Computed values

- magnesium lead hydride Mg2PbH6 [No. 162]: PBEsol elastic constant C13 29.44 GPa, elastic constant C33 49.32 GPa, elastic constant C44 29.64 GPa, Poisson's ratio (Hill) 0.294, longitudinal sound speed in the polycrystalline material 4.178 km s⁻¹, isotropic aggregate VS 2.257 km s⁻¹
- Ca3Ga [P4/mmm]: PBEsol elastic constant C13 19.62 GPa, elastic constant C33 33.15 GPa, elastic constant C44 20.65 GPa, Poisson's ratio (Hill) 0.232, longitudinal sound speed in the polycrystalline material 4.384 km s⁻¹, isotropic aggregate VS 2.590 km s⁻¹
- Cr2Ru [P-3m1]: PBEsol (remark: doubtful) elastic constant C13 157.5 GPa, elastic constant C33 437.9 GPa, elastic constant C44 98.50 GPa, largest local spin magnetic moment μ_spin 1.090 Bohr magnetons, Poisson's ratio (Hill) 0.331, longitudinal sound speed in the polycrystalline material 6.218 km s⁻¹
- aluminum cobalt nickel carbide AlCoNi2C [No. 123]: PBEsol elastic constant C13 127.3 GPa, elastic constant C33 457.8 GPa, elastic constant C44 62.49 GPa, largest local spin magnetic moment μ_spin 0.449 Bohr magnetons, Poisson's ratio (Hill) 0.333, longitudinal sound speed in the polycrystalline material 7.053 km s⁻¹
- MnAlPb [P4/nmm]: PBEsol elastic constant C13 43.62 GPa, elastic constant C33 139.6 GPa, elastic constant C44 51.69 GPa, largest local spin magnetic moment μ_spin 2.370 Bohr magnetons, orbital magnetic moment of the most magnetic element 0.056 Bohr magnetons, Poisson's ratio (Hill) 0.247
- hafnium platinum nickel germanide Hf3Pt2NiGe3 [No. 156]: PBEsol elastic constant C13 105.2 GPa, elastic constant C33 274.2 GPa, elastic constant C44 66.56 GPa, Poisson's ratio (Hill) 0.309, longitudinal sound speed in the polycrystalline material 4.551 km s⁻¹, isotropic aggregate VS 2.392 km s⁻¹
- intermetallic PtAg3 [No. 139]: PBEsol elastic constant C13 139.9 GPa, elastic constant C33 181.3 GPa, elastic constant C44 69.23 GPa, Poisson's ratio (Hill) 0.370, longitudinal sound speed in the polycrystalline material 3.978 km s⁻¹, isotropic aggregate VS 1.806 km s⁻¹
- strontium magnesium selenide Sr2MgSe3 [No. 164], on the lattice of Sr2MgS3: r²SCAN elastic constant C13 64.99 GPa, elastic constant C33 124.2 GPa, elastic constant C44 57.68 GPa, Poisson's ratio (Hill) 0.295, longitudinal sound speed in the polycrystalline material 5.183 km s⁻¹, isotropic aggregate VS 2.795 km s⁻¹